tetragonal CuAlS2 (P42/m) by HSE06+BSE => binding energy E_b of the lowest-energy direct exciton 0.739 eV, real part of the complex refractive index at 589 nm with excitonic effects 2.228 [measured: CuAlS2 (I-42d): exciton binding energy 70 meV, or 0.07 eV; CuAlS2 (chalcopyrite, I-42d): refractive index 2.4]